DFT results

We ran r2SCAN on Zn₃Rh₄Zr in R-3m, rhombohedral and found that its electronic DOS at the Fermi energy is 0.43 per eV per atom.

We ran r2SCAN+rVV10 on Mg(BF4)3 in P63/m and found that its electronic DOS at the Fermi energy is 0.30 per eV per atom.

When Rh₃WMg₂ in P4/mmm, tetragonal is calculated with r2SCAN, the electronic DOS at the Fermi energy is 0.62 per eV per atom.

When ZnAgSr₄ in P4/mmm, tetragonal is calculated with r2SCAN, the electronic DOS at the Fermi energy is 0.93 per eV per atom.

We ran r2SCAN+rVV10 on Pu₃Rb₂Se₆ in C2/m, monoclinic and found that its electronic DOS at the Fermi energy is 0.51 per eV per atom.

When NbBS in P-3m1, trigonal is calculated with r2SCAN+rVV10, the electronic DOS at the Fermi energy is 0.20 per eV per atom.

When Chevrel-phase Mo₆YS₈ is calculated with r2SCAN, the electronic DOS at the Fermi energy is 0.37 per eV per atom.

When Ni₆Fe₂W in C2/m, monoclinic is calculated with r2SCAN, the electronic DOS at the Fermi energy is 0.90 per eV per atom.

We ran r2SCAN+rVV10 on Au₂KCsTe₂ in P-3m1, trigonal and found that its electronic DOS at the Fermi energy is 0.019 per eV per atom.

When EuRu4P12 in Im-3 is calculated with r2SCAN, the electronic DOS at the Fermi energy is 0.20 per eV per atom.

We ran r2SCAN on GdLaS₂ in R-3m, rhombohedral and found that its electronic DOS at the Fermi energy is 0.53 per eV per atom.

When Zr₂GaTe₄ in C2/m, monoclinic is calculated with r2SCAN+rVV10, the electronic DOS at the Fermi energy is 0.39 per eV per atom.